Compound; Space group; System; Method; Remark; Result
quartz (SiO₂); P3₂21; Cd on the Si site, M_tot = 1 μ_B at q = +1, M_tot = 0 μ_B at q = 0; HSE06 hybrid DFT; "it has rearranged away from the named sites; the same atoms are lower as another defect"; "ΔQ (+1/0) 4.78 amu^½ Å; maximum ionic displacement between the +1 and 0 charge states 0.39 Å"
SiC; P6₃mc; scandium substituting for silicon at a (0001) quadruple Shockley-type stacking fault, (4,4) in Zhdanov notation,, 4H, Zhdanov sequence towards the Si face, q = -1; HSE06 on r²SCAN geometries (VASP); "not checked against measurements; uncertain by about 0.01 eV from the potential step across the fault"; "energy change on moving the guest from a bulk cubic site on its lower-energy side of the polar fault to the site nearest the fault plane (negative if bound) 0.370 eV; energy change on moving the guest from a bulk cubic site on its lower-energy side of the polar fault to the lowest-energy site near the fault (negative if bound) 0.149 eV"
wurtzite ZnO; P63mc; Na on Zn's site next to a vacancy of O, in its lowest form at each charge; HSE06 hybrid DFT; not checked against measurements; "hydrostatic strain-induced shift in formation energy for charge state q = -1 at ΔV/V = -1.5%, with E_F at the valence band maximum -48 meV; hydrostatic strain-induced shift in formation energy for charge state q = -1 at ΔV/V = +1.5%, with E_F at the valence band maximum 30 meV; strain-induced shift in formation energy under -2% in-plane biaxial strain on (001), q = -1, E_F = E_VBM -64 meV; strain-induced shift in formation energy under +2% in-plane biaxial strain on (001), q = -1, E_F = E_VBM 7 meV; change in defect formation energy at -1% strain under uniaxial stress along [100] for charge state -1, most favorable orientation, Fermi level at the VBM -44 meV; change in defect formation energy at +1% strain under uniaxial stress along [100] for charge state -1, most favorable orientation, Fermi level at the VBM -22 meV"
beta-Si₃N₄; -; P on the N site, 6h N site, charge +1, 1 unpaired electron, no free-carrier scattering, 1e20 defects/cm³, averaged over directions; r²SCAN + T-matrix and Boltzmann transport; "this method missed its lab check on dopants that give free carriers; the defect's scattering is probably a little low; leaves out scattering by the defect's spin or reorientation; this method makes the pure crystal's conductivity far too high"; 1/κ_defective − 1/κ_pristine at 300 K 8.0 m K/kW
substitutional Cl at the O site in a-InGaZnO with In:Ga:Zn = 1:3:2; -; site: O, original bonds: O–Ga 1.82 Å, O–Ga 1.88 Å, O–Zn 1.94 Å; HSE06 hybrid DFT; "a learned potential made the glass; not checked against measurements; one site in one model; the ion has left its site, so it's more like an interstitial near a neutral vacancy"; E_c − ε(+/−) -0.31 eV
otherwise H-saturated Si(110) surface; -; band of the Si-H stretch of SiH bonded to three Si (3 modes per cell) at the reacting site after the step PH3(g) → PH2* + H* (at two bonded surface atoms (bare Si and bare Si)), supercell cross-section 1.3 nm²; rev-vdW-DF2; the product may have lower forms; average interatomic distance in the bonds that stretch 1.506 Å
amorphous HfO2 with 6.7 OH per nm²; -; "reaction [C4H9S]* + MoCl5 → Cl* + [C4H9S]MoCl4 at a full inhibitor layer of butanethiol (bound by BuSH + OH* → C4H9S* + H2O; 3.3 per nm²), 1.19 nm² cell, gas at 10 Pa"; transition-state theory on r²SCAN+rVV10; "not checked against measurements; an unconfirmed saddle; one patch of a glass that a learned potential made; with estimated vibrations"; "Arrhenius activation energy of the reaction from the adsorbed state at 400 °C 0.49 eV; log10 of the prefactor of the reaction from the adsorbed state in s⁻¹ at 400 °C 13.2; decadic logarithm of the rate coefficient in s⁻¹ for reaction out of the adsorbed state at 400 °C 9.5; log10 of the reaction probability per impingement at T = 400 °C 0.0"
Mo3Si; Pm-3n; free-standing 0.42 nm diameter [111] nanowire, 8 atoms per repeat, as Mo6Si2; r2SCAN meta-GGA; -; "fraction of bulk bonds broken in the ideal cut (bond cutoff 3.28 Å) 63 %; fraction of undercoordinated atoms in the ideal bulk-cut structure 100 %"
α-AlF₃; -; Y on the Al site; r2SCAN meta-GGA; -; "unpaired-electron count n_unp at a net charge of +1 1; unpaired-electron count n_unp at a net charge of 0 0.0"
bare (0001)-oriented ruthenium surface; -; "C atom (in CH3; bonded to 3 H, and to 2 Ru of the surface) of the adsorbed product of the step AlMe3 → AlMe2* + Me*, areal coverage of 0.99 per square nanometer"; r²SCAN ΔSCF on r²SCAN+rVV10 geometries; "not checked against measurements; the product may have lower forms"; "C 1s CLS (reference: C bonded to 3 H and Al in TMAl gas, WF of the adsorbate-free surface added) -0.51 eV; initial-state part of the C 1s shift (relative to C bonded to 3 H and Al in gaseous AlMe3, after adding the adsorbate-free surface's work function) 2.75 eV; final-state (screening) part of the C 1s shift (relative to C bonded to 3 H and Al in gaseous AlMe3, after adding the adsorbate-free surface's work function) -3.26 eV"
Rh₃Te₈; R-3; cell and coordinates from the r²SCAN meta-GGA; r2SCAN meta-GGA; without dispersion, so weakly bound layers or chains may lie too far apart; ⟨v_F⟩ 4.44 ×10⁵ m/s
bare Cu(111); -; "AlCl3 adsorbed on a full inhibitor layer of butanethiol (bound by BuSH → C4H9S* + ½ H2; 6.1 per nm²), 1.48 nm² cell"; r²SCAN+rVV10; not checked against measurements; adsorption energy for molecular (undissociated) adsorption, negative if favourable -0.41 eV